{"formula": "gaseous Si(O)MeCl", "case": "name: chloro(methyl)oxosilicon", "xc": "ωB97X-D3(BJ)", "Si–O distance [angstrom]": 1.511, "Si–C distance [angstrom]": 1.843, "Si–Cl distance [angstrom]": 2.027, "θ(C–Si–Cl) [deg]": 109, "θ(C–Si–O) [deg]": 128, "θ(Cl–Si–O) [deg]": 123}
{"formula": "the second transition state in the aqueous cleavage of the Si-O bond of SiF3-OH by acid hydrolysis with H3O⁺", "case": "3 further explicit waters, etchant at 1 mol/L, associative path; at this point: 2 H transfers", "xc": "B3LYP-D4/C-PCM", "Si–O distance to the leaving group [angstrom]": 1.720, "imaginary frequency magnitude [1/cm]": 82}
{"formula": "the intermediate in the aqueous cleavage of the Si-O bond of Si(OSi(OH)3)2(OH)-OSi(OH)3 (a cluster model of SiO2) by HF2⁻", "case": "3 further explicit waters, etchant at 1 mol/L, associative path; at this point: adduct", "xc": "B3LYP-D4/C-PCM", "Si–O distance to the leaving group [angstrom]": 1.680, "interatomic distance between Si and F in the new bond [angstrom]": 1.770, "∠(new bond, bond to LG) [deg]": 88}
{"formula": "first TS in the Si-O bond-breaking reaction of OH⁻(aq) with the SiO2 model cluster Si(OH)3-OSiH3", "case": "4 further explicit waters, etchant at 1 mol/L, associative path; at this point: Si-O forms and H transfer", "xc": "B3LYP-D4/C-PCM", "Si–O distance to the leaving group [angstrom]": 1.664, "imaginary frequency magnitude [1/cm]": 199, "silicon–oxygen separation along the forming bond [angstrom]": 2.380, "forming bond–leaving group bond angle [deg]": 176}
{"formula": "intermediate in the aqueous cleavage of the Si-O bond of Si(C2H5)(OH)2-OSiH3 (a cluster model of a low-k film or a silane's monolayer) by HF2⁻", "case": "3 further explicit waters, etchant at 1 mol/L, associative path; at this point: adduct", "xc": "B3LYP-D4/C-PCM", "Si–O distance to the leaving group [angstrom]": 1.733, "interatomic distance between Si and F in the new bond [angstrom]": 1.843, "∠(new bond, bond to LG) [deg]": 173}
{"formula": "first transition state in the aqueous cleavage of the Si-O bond of SiH(SiH3)2-OH (a cluster model of silicon) by HF", "case": "3 further explicit waters, etchant at 1 mol/L, associative path; at this point: Si-F forms and 2 H transfers", "xc": "B3LYP-D4/C-PCM", "Si–O distance to the leaving group [angstrom]": 1.770, "imaginary frequency magnitude [1/cm]": 431, "silicon–fluorine separation along the forming bond [angstrom]": 2.067, "forming bond–leaving group bond angle [deg]": 172}
{"formula": "saddle point on the gas-phase reaction path from Si(CH3)3(OCH3) + Si(OCH3)(OSiH3)3 to Si(CH3)3(OSi(OSiH3)3) + CH3OCH3", "case": "singlet path; second reactant: a molecular model of a methoxy group; surface modeled: silica", "xc": "ωB97X-D3(BJ)", "length of the breaking Si–O bond [angstrom]": 1.76, "bond order (Mayer) of the Si–O bond undergoing cleavage": 0.72, "length of the breaking C–O bond [angstrom]": 2.00, "bond order (Mayer) of the C–O bond undergoing cleavage": 0.33, "interatomic distance R(Si-O) of the incipient bond [angstrom]": 2.03, "Mayer bond index for the forming Si-O bond": 0.41}
{"formula": "second intermediate in the aqueous cleavage of the Si-O bond of Si(OSiH3)(OH)F-OSiH3 (a cluster model of SiO2) by water (helped by H3PO4)", "case": "3 further explicit waters, etchant at 1 mol/L, associative path; at this point: adduct", "xc": "B3LYP-D4/C-PCM", "Si–O distance to the leaving group [angstrom]": 1.785}
{"formula": "third intermediate in the aqueous cleavage of the Si-O bond of Si(OH)3-OSiH3 (a cluster model of SiO2) by water (helped by H3PO4)", "case": "3 further explicit waters, etchant at 1 mol/L, associative path; at this point: adduct", "xc": "B3LYP-D4/C-PCM", "Si–O distance to the leaving group [angstrom]": 1.972}
{"formula": "the third transition state in the aqueous cleavage of the Si-O bond of SiF3-OSi(OH)2F (a cluster model of SiO2) by H3PO4", "case": "3 further explicit waters, etchant at 1 mol/L, associative path; at this point: H transfer", "xc": "B3LYP-D4/C-PCM", "Si–O distance to the leaving group [angstrom]": 1.848, "imaginary frequency magnitude [1/cm]": 644}
{"formula": "first transition state in the aqueous cleavage of the Si-O bond of Si(CH3)2(OH)-OSi(OH)3 (a cluster model of a low-k organosilicate) by acid hydrolysis with H3O⁺", "case": "3 further explicit waters, etchant at 1 mol/L, associative path; at this point: Si-O forms and H transfer", "xc": "B3LYP-D4/C-PCM", "Si–O distance to the leaving group [angstrom]": 1.822, "imaginary frequency magnitude [1/cm]": 436, "silicon–oxygen separation along the forming bond [angstrom]": 2.251, "forming bond–leaving group bond angle [deg]": 170}
{"formula": "SiCl4 + H2O → SiCl3OH + HCl (gas-phase protonolysis)", "xc": "ωB97X-D3(BJ)", "r_Si–O (new bond in product 1) [angstrom]": 1.62, "MBO of the newly formed Si–O bond in product 1": 1.32, "Hirshfeld partial charge on the Si atom of the first product [e]": 0.40, "distance between the newly bonded H and Cl atoms in the second product [angstrom]": 1.28, "H–Cl Mayer bond order in the second product (new bond)": 0.99}
{"formula": "the first transition state in the aqueous cleavage of the Si-O bond of Si(CH3)(OCH3)(CH2OC(O)(C(CH3)(=CH2)))-OCH3 by OH⁻", "case": "3 further explicit waters, etchant at 1 mol/L, associative path; at this point: Si-O forms", "xc": "B3LYP-D4/C-PCM", "Si–O distance to the leaving group [angstrom]": 1.692, "imaginary frequency magnitude [1/cm]": 89, "silicon–oxygen separation along the forming bond [angstrom]": 2.548, "forming bond–leaving group bond angle [deg]": 176}
{"formula": "SiCl4 + H2O2 → SiCl3OOH + HCl (gas-phase protonolysis)", "xc": "ωB97X-D3(BJ)", "r_Si–O (new bond in product 1) [angstrom]": 1.66, "MBO of the newly formed Si–O bond in product 1": 1.26, "Hirshfeld partial charge on the Si atom of the first product [e]": 0.39, "distance between the newly bonded H and Cl atoms in the second product [angstrom]": 1.28, "H–Cl Mayer bond order in the second product (new bond)": 0.99}
{"formula": "second transition state in the aqueous cleavage of the Si-O bond of Si(OSiH3)F2-OSiH3 (a cluster model of SiO2) by water (helped by F⁻)", "case": "3 further explicit waters, etchant at 1 mol/L, associative path; at this point: H transfer", "xc": "B3LYP-D4/C-PCM", "Si–O distance to the leaving group [angstrom]": 1.658, "imaginary frequency magnitude [1/cm]": 122}
{"formula": "first intermediate in the aqueous cleavage of the Si-O bond of Si(OH)3-OSi(OH)3 (a cluster model of SiO2) by HF with H3O⁺", "case": "3 further explicit waters, etchant at 1 mol/L, its parts already together, associative path; at this point: adduct", "xc": "B3LYP-D4/C-PCM", "Si–O distance to the leaving group [angstrom]": 1.649, "interatomic distance between Si and F in the new bond [angstrom]": 1.689, "∠(new bond, bond to LG) [deg]": 95}
{"formula": "the first transition state in the aqueous cleavage of the Si-O bond of Si(OSi(OH)3)F2-OSi(OH)3 (a cluster model of SiO2) by HF with H3O⁺", "case": "3 further explicit waters, etchant at 1 mol/L, its parts already together, associative path; at this point: Si-F forms and H transfer", "xc": "B3LYP-D4/C-PCM", "Si–O distance to the leaving group [angstrom]": 1.616, "imaginary frequency magnitude [1/cm]": 199, "silicon–fluorine separation along the forming bond [angstrom]": 2.241, "forming bond–leaving group bond angle [deg]": 83}
{"formula": "first transition state in the aqueous cleavage of the Si-O bond of Si(OH)3-OZr(OH)3 (a cluster model of a silicate of Zr) by water", "case": "3 further explicit waters, in pure water, associative path; at this point: Si-O forms and H transfer", "xc": "B3LYP-D4/C-PCM", "Si–O distance to the leaving group [angstrom]": 1.706, "imaginary frequency magnitude [1/cm]": 498, "silicon–oxygen separation along the forming bond [angstrom]": 1.918, "forming bond–leaving group bond angle [deg]": 86}
{"formula": "third transition state in the aqueous cleavage of the Si-O bond of Si(CH2NH2)(OH)2-OSiH3 (a cluster model of a low-k film or a silane's monolayer) by water (helped by H3PO4)", "case": "3 further explicit waters, etchant at 1 mol/L, associative path; at this point: Si-O breaks and H transfer", "xc": "B3LYP-D4/C-PCM", "Si–O distance to the leaving group [angstrom]": 1.877, "imaginary frequency magnitude [1/cm]": 596}
{"formula": "third intermediate in the aqueous cleavage of the Si-O bond of Si(NHSiH3)(OSiH3)(OH)-OSiH3 (a cluster model of silicon oxynitride) by HF", "case": "3 further explicit waters, etchant at 1 mol/L, associative path; at this point: adduct", "xc": "B3LYP-D4/C-PCM", "Si–O distance to the leaving group [angstrom]": 1.896, "interatomic distance between Si and F in the new bond [angstrom]": 1.711, "∠(new bond, bond to LG) [deg]": 178}
{"formula": "transition state of the gas-phase reaction Hf(CH3O)(MeCp)2(CH3) + cyclo[OSiH2OSiH2] → Hf(OSiH2OSiH2OCH3)(MeCp)2(CH3)", "case": "singlet path, step 2 of 2; second reactant: a molecular model of a siloxane ring of two Si; surface modeled: silica", "xc": "ωB97X-D3(BJ)", "distance between the Si and O atoms that become bonded in the reaction [angstrom]": 1.78, "Mayer bond order of the Si–O bond formed in the reaction": 0.70}
{"formula": "the product complex of the gas-phase ligand exchange Ir(acac)(CO)2 + SiH2Cl2 → IrCl(CO)2 + SiH2ClOC(CH3)(CHC(CH3)(O))", "case": "singlet; acac: acetylacetonate", "xc": "ωB97X-D3(BJ)", "distance between the Si and O atoms that become bonded in the reaction [angstrom]": 1.71, "Mayer bond order of the Si–O bond formed in the reaction": 1.60}
{"formula": "the transition state in the aqueous cleavage of the Si-O bond of Si(OSiH3)2(SiH3)-OSiH3 (a cluster model of silicon's native oxide) by water (helped by H3PO4)", "case": "3 further explicit waters, etchant at 1 mol/L, direct path with no adduct; at this point: Si-O forms, Si-O breaks and 3 H transfers", "xc": "B3LYP-D4/C-PCM", "Si–O distance to the leaving group [angstrom]": 1.882, "imaginary frequency magnitude [1/cm]": 296, "silicon–oxygen separation along the forming bond [angstrom]": 1.959, "forming bond–leaving group bond angle [deg]": 177}
{"formula": "the second transition state in the aqueous cleavage of the Si-O bond of Si(CH3)2(CH2OC(O)(C(CH3)(=CH2)))-OCH3 by OH⁻", "case": "3 further explicit waters, etchant at 1 mol/L, associative path; at this point: Si-O breaks", "xc": "B3LYP-D4/C-PCM", "Si–O distance to the leaving group [angstrom]": 2.459, "imaginary frequency magnitude [1/cm]": 79}
{"formula": "the transition state of the gas-phase reaction H2O + cyclo[OSiH2OSiH2] → HOSiH2OSiH2OH", "case": "singlet path; second reactant: a molecular model of a siloxane ring of two Si; surface modeled: silica", "xc": "ωB97X-D3(BJ)", "interatomic distance R(Si-O) of the incipient bond [angstrom]": 1.87, "Mayer bond index for the forming Si-O bond": 0.69}
{"formula": "the first intermediate in the aqueous cleavage of the Si-O bond of Si(OSiH3)2(OH)-OSiH3 (a cluster model of SiO2) by water (helped by F⁻)", "case": "3 further explicit waters, etchant at 1 mol/L, associative path; at this point: adduct", "xc": "B3LYP-D4/C-PCM", "Si–O distance to the leaving group [angstrom]": 1.733}
{"formula": "the fourth intermediate in the aqueous cleavage of the Si-O bond of SiF3-OGe(OH)3 (a cluster model of SiGe's oxide) by H3PO4", "case": "3 further explicit waters, etchant at 1 mol/L, associative path; at this point: adduct", "xc": "B3LYP-D4/C-PCM", "Si–O distance to the leaving group [angstrom]": 1.998}
{"formula": "second intermediate in the aqueous cleavage of the Si-O bond of Si((CH2)3NH2)(OH)2-OSiH3 (a cluster model of a low-k film or a silane's monolayer) by water", "case": "3 further explicit waters, in pure water, associative path; at this point: adduct", "xc": "B3LYP-D4/C-PCM", "Si–O distance to the leaving group [angstrom]": 1.806}
{"formula": "second intermediate in the aqueous cleavage of the Si-O bond of Si(OSiH3)3-OH (a cluster model of SiO2) by HF with H3O⁺", "case": "3 further explicit waters, etchant at 1 mol/L, its parts already together, associative path; at this point: adduct", "xc": "B3LYP-D4/C-PCM", "Si–O distance to the leaving group [angstrom]": 1.860, "interatomic distance between Si and F in the new bond [angstrom]": 1.720, "∠(new bond, bond to LG) [deg]": 179}
{"formula": "intermediate in the aqueous cleavage of the Si-O bond of Si(OH)2-O in the ring Si(OH)2O(Si(OH)2O)3 (a cluster model of SiO2) by F⁻", "case": "3 further explicit waters, etchant at 1 mol/L, associative path; at this point: adduct", "xc": "B3LYP-D4/C-PCM", "Si–O distance to the leaving group [angstrom]": 1.669, "interatomic distance between Si and F in the new bond [angstrom]": 1.752, "∠(new bond, bond to LG) [deg]": 90}
{"formula": "first transition state in the aqueous cleavage of the Si-O bond of SiF2-O in the ring SiF2O(SiH2O)2 (a cluster model of strained SiO2) by HF with H3O⁺", "case": "3 further explicit waters, etchant at 1 mol/L, its parts already together, associative path; at this point: Si-F forms and H transfer", "xc": "B3LYP-D4/C-PCM", "Si–O distance to the leaving group [angstrom]": 1.643, "imaginary frequency magnitude [1/cm]": 212, "silicon–fluorine separation along the forming bond [angstrom]": 2.243, "forming bond–leaving group bond angle [deg]": 80}
{"formula": "first transition state in the aqueous cleavage of the Si-O bond of Si(OH)3-OAl(OH)3⁻ (a cluster model of a silicate of Al) by H3PO4", "case": "3 further explicit waters, etchant at 1 mol/L, associative path; at this point: Si-O forms", "xc": "B3LYP-D4/C-PCM", "Si–O distance to the leaving group [angstrom]": 1.607, "imaginary frequency magnitude [1/cm]": 125, "silicon–oxygen separation along the forming bond [angstrom]": 2.225, "forming bond–leaving group bond angle [deg]": 87}